DFT results

crystal	space group	theory	result
Sn₂SbSe₃	Immm, #71	r²SCAN+rVV10	mean ε2 over 800–2500 nm (interband only, no Drude term) 36
Y3Ru2Au	P4/mmm	r2SCAN	ρλ along the worst axis 20.8 ×10⁻¹⁶ Ω m²